Al0.25Ga0.75N/GaN(0001) with the Al0.25Ga0.75N coherently strained to the substrate, Ga atom (bonded to 3 N at 1.95 to 2.00 Å; 1.9 Å from the defect's centre; 6.1 Å into the GaN from the interface at the Ga face (0001) of GaN) at an N vacancy (charge 0; spin moment 1 μB; 6.2 Å into the GaN from the interface at the N face (000-1) of GaN) in a stack
functional: PBEsol ΔSCF on HSE06 geometries
remark: atoms' shifts narrowly missed their lab check; one small model of the interface; the alloy is an ordered stand-in
initial-state part of the Ga 2p shift (relative to the same atom without the defect): 0.36 eV
final-state (screening) part of the Ga 2p shift (relative to the same atom without the defect): -0.58 eV

gallium(III) phosphide (GaP), cadmium-on-gallium substitution neighboring a phosphorus-site vacancy, charge 0, atom: Ga with 3 P at 2.36 to 2.37 Å and 1 Cd at 3.12 Å, 2.3 Å from the defect
functional: r²SCAN ΔSCF
remark: such values missed their lab check, which had only other elements; one k-point can split like atoms by about 0.3 eV
initial-state part of the Ga 2p shift (relative to the perfect crystal): 0.27 eV